According to Boltzmann equation in r²SCAN, with Y's mass set to 175, KYMg4S6 (R-3m) (temperature: 300, mass of: Y, mass: 175.0) has a share of the lattice thermal conductivity that is tunnelling between modes at 300 K by the Boltzmann equation in r2SCAN, with one element's mass changed of 1.69 %, a share of the heat-carrying phonons' scattering that is by four-phonon collisions at 300 K by the Boltzmann equation in r2SCAN, with one element's mass changed of 10.2 %, a free path beyond which half of the heat is carried at 300 K by the Boltzmann equation in r2SCAN, with one element's mass changed of 29.1 nm, a lattice thermal conductivity along a at 300 K by the Boltzmann equation in r2SCAN, with one element's mass changed of 11.30 W/(m K), a lattice thermal conductivity along b at 300 K by the Boltzmann equation in r2SCAN, with one element's mass changed of 11.30 W/(m K) and a lattice thermal conductivity along c at 300 K by the Boltzmann equation in r2SCAN, with one element's mass changed of 2.16 W/(m K). According to Boltzmann equation in r²SCAN, with Hf's mass set to 91.2, Hf$_{4}$O$_{5}$N$_{2}$ (I4cm, no. 108) (temperature: 300, mass of: Hf, mass: 91.2) has a share of the lattice thermal conductivity that is tunnelling between modes at 300 K by the Boltzmann equation in r2SCAN, with one element's mass changed of 14.70 %, a share of the heat-carrying phonons' scattering that is by four-phonon collisions at 300 K by the Boltzmann equation in r2SCAN, with one element's mass changed of 4.3 %, a free path beyond which half of the heat is carried at 300 K by the Boltzmann equation in r2SCAN, with one element's mass changed of 86.9 nm, a lattice thermal conductivity along a at 300 K by the Boltzmann equation in r2SCAN, with one element's mass changed of 7.22 W/(m K), a lattice thermal conductivity along b at 300 K by the Boltzmann equation in r2SCAN, with one element's mass changed of 7.22 W/(m K) and a lattice thermal conductivity along c at 300 K by the Boltzmann equation in r2SCAN, with one element's mass changed of 7.71 W/(m K). At the Boltzmann equation in r²SCAN+rVV10, with Mo's mass set to 183.8 level, WMoS$_{4}$ (tungsten molybdenum sulfide) (Pmmn, no. 59) (temperature: 300, mass of: Mo, mass: 183.8) shows a share of the lattice thermal conductivity that is tunnelling between modes at 300 K by the Boltzmann equation in r2SCAN, with one element's mass changed of 0.14 %, a share of the heat-carrying phonons' scattering that is by four-phonon collisions at 300 K by the Boltzmann equation in r2SCAN, with one element's mass changed of 2.8 %, a free path beyond which half of the heat is carried at 300 K by the Boltzmann equation in r2SCAN, with one element's mass changed of 213.7 nm, a lattice thermal conductivity along a at 300 K by the Boltzmann equation in r2SCAN, with one element's mass changed of 119.78 W/(m K), a lattice thermal conductivity along b at 300 K by the Boltzmann equation in r2SCAN, with one element's mass changed of 2.09 W/(m K) and a lattice thermal conductivity along c at 300 K by the Boltzmann equation in r2SCAN, with one element's mass changed of 114.59 W/(m K). At the Boltzmann equation in r²SCAN, with Si's mass set to 72.6 level, beryllium orthosilicate (I-42d, no. 122) (temperature: 300, mass of: Si, mass: 72.6) shows a share of the lattice thermal conductivity that is tunnelling between modes at 300 K by the Boltzmann equation in r2SCAN, with one element's mass changed of 0.62 %, a share of the heat-carrying phonons' scattering that is by four-phonon collisions at 300 K by the Boltzmann equation in r2SCAN, with one element's mass changed of 1.5 %, a free path beyond which half of the heat is carried at 300 K by the Boltzmann equation in r2SCAN, with one element's mass changed of 151.0 nm, a lattice thermal conductivity along a at 300 K by the Boltzmann equation in r2SCAN, with one element's mass changed of 65.44 W/(m K), a lattice thermal conductivity along b at 300 K by the Boltzmann equation in r2SCAN, with one element's mass changed of 65.44 W/(m K) and a lattice thermal conductivity along c at 300 K by the Boltzmann equation in r2SCAN, with one element's mass changed of 67.72 W/(m K).